DFT results

Task: estimate the hybrid DFT (HSE06) result for the silicon–titanium complex (Si_Hf–Ti_Hf) in ferroelectric orthorhombic HfO2 (charge +1, spin 1/2, about C1 symmetry, nucleus: Hf with 7 O at 2.08 to 2.25 Å, 3.64 Å from the atom with the most spin) (remark: a lower, rearranged state exists; the electron may be partly the host's own; the isotropic part lacks core polarization).
Answer: ¹⁷⁷Hf HFC principal value Aii (lowest in magnitude) -6.48 MHz, ¹⁷⁷Hf A-tensor eigenvalue of intermediate magnitude -6.92 MHz and ¹⁷⁷Hf A-tensor eigenvalue of largest magnitude -7.20 MHz

Q: What does hybrid DFT (HSE06) give for the boron–titanium complex (B_Si–Ti_Hf) in HfSiO4 in No. 141 (charge 0, spin 1/2, about Cs symmetry, nucleus: Hf with 8 O at 2.09 to 2.31 Å, 2.31 Å from the atom with the most spin) (remark: hardly checked against measurements for such a metal; a lower, rearranged state exists; the isotropic part lacks core polarization)?
A: The ¹⁷⁷Hf HFC principal value Aii (lowest in magnitude) is -13.4 MHz, the ¹⁷⁷Hf A-tensor eigenvalue of intermediate magnitude is -13.8 MHz and the ¹⁷⁷Hf A-tensor eigenvalue of largest magnitude is -15.3 MHz.

Task: estimate the hybrid DFT (HSE06) result for the aluminum–hydrogen complex (Al_Hf–H_i) in ordered Hf0.5Zr0.5O2 in No. 7 (polar orthorhombic phase, Hf and Zr in alternate (001) planes, charge -1, spin 1/2, about C1 symmetry, nucleus: Hf with 7 O at 2.06 to 2.34 Å, 3.28 Å from the atom with the most spin) (remark: hardly checked against measurements for such a metal; this charge is never the stable one; the isotropic part lacks core polarization).
Answer: ¹⁷⁷Hf HFC principal value Aii (lowest in magnitude) -9.39 MHz, ¹⁷⁷Hf A-tensor eigenvalue of intermediate magnitude -14.0 MHz and ¹⁷⁷Hf A-tensor eigenvalue of largest magnitude -16.0 MHz

Q: What does hybrid DFT (HSE06) give for the hafnium–vacancy complex (Hf_Al–Va_Al) in corundum (Al2O3) (charge 0, spin 1, about C1 symmetry, nucleus: Hf with 6 O at 1.90 to 2.25 Å, part of the defect, 3.48 Å from the atom with the most spin) (remark: the isotropic part lacks core polarization)?
A: The ¹⁷⁷Hf HFC principal value Aii (lowest in magnitude) is -0.41 MHz, the ¹⁷⁷Hf A-tensor eigenvalue of intermediate magnitude is -0.52 MHz and the ¹⁷⁷Hf A-tensor eigenvalue of largest magnitude is -0.55 MHz.

Q: What does hybrid DFT (HSE06) give for the hafnium–hafnium complex (Hf_Si–Hf_Si) in low quartz (SiO2) (charge +1, spin 1/2, about C1 symmetry, nucleus: Hf with 6 O at 1.90 to 2.84 Å, part of the defect, 2.14 Å from the atom with the most spin) (remark: the isotropic part lacks core polarization)?
A: The ¹⁷⁷Hf HFC principal value Aii (lowest in magnitude) is -28.8 MHz, the ¹⁷⁷Hf A-tensor eigenvalue of intermediate magnitude is -29.4 MHz and the ¹⁷⁷Hf A-tensor eigenvalue of largest magnitude is -30.2 MHz.